{"formula": "trigonal Mg₃Pb₃Se₅Te", "sg": "P3m1, #156", "xc": "HLE16", "calculated direct band gap [eV]": 2.105}